DFT results

ordered Sb₂S₁.₅Te₁.₅ (space group Cm), freestanding sheet, 1 ML
functional: HSE06@PBE
calculated band-gap energy: 1.20 eV

ordered Si₂.₅Ge₀.₅N₄ (space group Pm)
functional: PBE0@PBE
calculated width of the largest electronic gap close to E_F: 6.238 eV
calculated HOMO-LUMO energy gap ΔE_HL: 6.238 eV

Sn2PtS2Se4 (space group Cm), sheet, 2 layers
functional: HSE06@PBE
remark: doubtful
ionisation energy: 6.16 eV

TiSnS4 (space group P-3m1), neutral S-on-Sn antisite, 24-atom cell, from the pure elements
functional: SevenNet-0+D3(BJ) (machine-learned potential)
E_f: 2.59 eV

ordered Cs₀.₅Li₀.₅Cl (space group P4/nmm)
functional: PBE
Hill shear modulus: 7.21 GPa
Young's modulus (Voigt–Reuss–Hill average): 19.04 GPa
elastic stiffness c11: 28.55 GPa
elastic stiffness c12: 25.19 GPa
elastic stiffness c13: 5.71 GPa
elastic stiffness c33: 31.70 GPa

ordered CsO₃Br₀.₅Cl₀.₅ (space group Cm), (010)-oriented surface, 9.6 Å slab
functional: PBE+D4
CBM depth below vacuum: 2.30 eV

B3 AlP, (110)-oriented surface, 5.8 Å slab
functional: r2SCAN+rVV10
CBM depth below vacuum: 5.09 eV

W₂MoGeSi₅ (space group Cm), neutral vacancy on the Si sublattice (next to 1 Ge, 1 Mo, 4 Si and 4 W), 27-atom simulation cell, with respect to the elemental phases
functional: PET-OMat-S (machine-learned potential)
E_f: 2.12 eV

Mg₂CdPI₃ (space group P4/mmm)
functional: PBE
atomic volume: 29.0 Å³ per atom

AlPN₂, freestanding sheet
functional: PBEsol
ionisation energy: 6.03 eV

Li₃AlGa₂S₆ (space group C2)
functional: PBE+D3(BJ)
mean spacing of neighbouring layers: 4.897 Å

Nb₆AsP₅ (space group Imm2)
functional: r²SCAN
D(E) averaged from about 0.4 eV below to about 0.4 eV above E_F: 0.226 states/eV per atom